crystal & symmetry & system & method & remark & result & experimental value \\
\hline
CdPbTe2 & Cm & - & DFT (PBEsol) & - & density 6.341 g/cm³; mean distance to the nearest neighbour 2.877 Å; lattice constant a 14.01 Å; lattice constant b 4.648 Å; lattice constant c 18.87 Å; β of the conventional cell 101.5 ° & - \\
MoSSe & P-6m2 & - & PBE+D3(BJ) & - & density 6.217 g/cm³; mean distance to the nearest neighbour 2.464 Å; lattice constant a 3.210 Å; lattice constant c 12.39 Å; mean distance from the Mo site to its 6 nearest neighbours 2.464 Å & - \\
CuZr & Pm-3m & +1% uniaxial strain along [110] & DFT (r2SCAN) & - & density 7.441 g/cm³; mean distance to the nearest neighbour 2.813 Å; shortest distance from Zr to its first shell of neighbours 2.813 Å; longest distance from Zr to its first shell of neighbours 2.828 Å; mean transverse strain -0.413 % & unstrained CuZr (amorphous, metallic glass): density = 7.33 g/cm³ \\
Ga3InO6 & Cm & - & DFT (PBEsol) & doubtful & density 6.374 g/cm³; mean distance to the nearest neighbour 1.918 Å; lattice constant a 11.37 Å; lattice constant b 3.101 Å; lattice constant c 6.449 Å; β of the conventional cell 105.8 ° & - \\
FeIr2Sn3 & Cmmm & - & DFT (PBEsol) & - & density 11.71 g/cm³; mean distance to the nearest neighbour 2.674 Å; lattice constant a 5.601 Å; lattice constant b 9.226 Å; lattice constant c 4.372 Å; mean distance from the Ir site to its 10 nearest neighbours 2.727 Å & - \\
GeS & P-6m2 & - & DFT (PBEsol) & - & density 4.595 g/cm³; mean distance to the nearest neighbour 2.688 Å; lattice constant a 3.532 Å; lattice constant c 3.503 Å; mean distance from the Ge site to its 6 nearest neighbours 2.688 Å & GeS (amorphous): density = 3.31 g/cm³ (freshly precipitated powder) \\
AuFeNdSi3 & P-6m2 & - & DFT (PBE) & - & density 8.071 g/cm³; mean distance to the nearest neighbour 2.580 Å; lattice constant a 5.363 Å; lattice constant c 3.976 Å; mean distance from the Fe site to its 6 nearest neighbours 2.446 Å & - \\
V6FePd & Pm-3 & - & DFT (PBEsol) & - & density 7.628 g/cm³; mean distance to the nearest neighbour 2.353 Å; lattice constant a 4.670 Å; mean distance from the Pd site to its 12 nearest neighbours 2.626 Å & - \\
GaNbO6Pb2 & Amm2 & - & DFT (PBEsol) & - & density 8.829 g/cm³; mean distance to the nearest neighbour 2.040 Å; lattice constant a 7.919 Å; lattice constant b 5.638 Å; lattice constant c 5.670 Å; mean distance from the Ga site to its 6 nearest neighbours 2.005 Å & - \\
As3Ga4Sb & P-43m & - & DFT (PBE) & - & density 5.129 g/cm³; mean distance to the nearest neighbour 2.530 Å; lattice constant a 5.872 Å; mean distance from the Sb site to its 4 nearest neighbours 2.626 Å & - \\
Hf2S6V & P-3m1 & - & PBE+D3(BJ) & - & density 5.582 g/cm³; mean distance to the nearest neighbour 2.480 Å; lattice constant a 3.494 Å; lattice constant c 16.89 Å; mean distance from the V site to its 6 nearest neighbours 2.412 Å & - \\
GeS6Si2 & C222 & - & DFT (PBE) & - & density 2.111 g/cm³; mean distance to the nearest neighbour 2.170 Å; lattice constant a 6.520 Å; lattice constant b 11.09 Å; lattice constant c 6.991 Å; mean distance from the S site to its 2 nearest neighbours 2.198 Å & - \\
KNaO6P2 & R3 & - & DFT (PBE) & - & density 3.186 g/cm³; mean distance to the nearest neighbour 1.856 Å; lattice constant a 4.675 Å; lattice constant c 18.17 Å & - \\
BeClMnSb & Cm & - & rev-vdW-DF2 & - & density 4.451 g/cm³; mean distance to the nearest neighbour 2.295 Å; lattice constant a 13.72 Å; lattice constant b 3.859 Å; lattice constant c 7.376 Å; β of the conventional cell 122.3 ° & - \\
wurtzite CdSe & - & - & DFT (PBEsol) & - & density 5.671 g/cm³; mean distance to the nearest neighbour 2.629 Å; lattice constant a 4.296 Å; lattice constant c 7.012 Å; mean distance from the Se site to its 4 nearest neighbours 2.630 Å & density = 5.74 g/cm³ (300 K), a = 4.299, c = 7.01 Å (wurtzite, 298 K) \\
CdNb2O9Sr3 & P-3m1 & - & DFT (PBE) & - & density 5.440 g/cm³; mean distance to the nearest neighbour 2.141 Å; lattice constant a 5.802 Å; lattice constant c 7.382 Å; mean distance from the Cd site to its 6 nearest neighbours 2.237 Å & - \\
La2S2Se & P-3m1 & - & PBE+D3(BJ) & - & density 3.777 g/cm³; mean distance to the nearest neighbour 2.745 Å; lattice constant a 4.592 Å; lattice constant c 10.13 Å; mean distance from the La site to its 4 nearest neighbours 2.766 Å & - \\
GaScBN3 & P3m1 & - & DFT (PBE) & - & density 4.318 g/cm³; mean distance to the nearest neighbour 1.791 Å; lattice constant a 3.111 Å; lattice constant c 7.685 Å; mean distance from the Sc site to its 4 nearest neighbours 2.037 Å & - \\
NiW & R-3m & - & DFT (PBEsol) & - & density 15.09 g/cm³; mean distance to the nearest neighbour 2.647 Å; lattice constant a 2.678 Å; lattice constant c 12.89 Å; mean distance from the W site to its 12 nearest neighbours 2.663 Å & - \\
AuZn & P6_3/mmc & - & DFT (PBEsol) & - & density 12.05 g/cm³; mean distance to the nearest neighbour 2.642 Å; lattice constant a 3.939 Å; lattice constant c 5.379 Å; mean distance from the Zn site to its 6 nearest neighbours 2.642 Å & - \\
HfO8Si2Ti & I-4 & - & DFT (PBEsol) & - & density 6.170 g/cm³; mean distance to the nearest neighbour 1.728 Å; lattice constant a 4.645 Å; lattice constant c 10.24 Å; mean distance from the Ti site to its 8 nearest neighbours 2.107 Å & - \\
Co6NiPt & P4/mmm & - & DFT (PBEsol) & - & density 11.31 g/cm³; mean distance to the nearest neighbour 2.466 Å; lattice constant a 3.558 Å; lattice constant c 7.041 Å; mean distance from the Co site to its first shell of neighbours 2.581 Å & - \\
Cl2P2TaY & R-3m & - & DFT (PBE) & - & density 5.076 g/cm³; mean distance to the nearest neighbour 2.586 Å; lattice constant a 4.639 Å; lattice constant c 21.20 Å; mean distance from the Y site to its 8 nearest neighbours 2.982 Å & - \\
AsIn2Sb & P-4m2 & - & DFT (PBE) & - & density 5.366 g/cm³; mean distance to the nearest neighbour 2.748 Å; lattice constant a 4.535 Å; lattice constant c 6.415 Å; mean distance from the As site to its 4 nearest neighbours 2.718 Å & - \\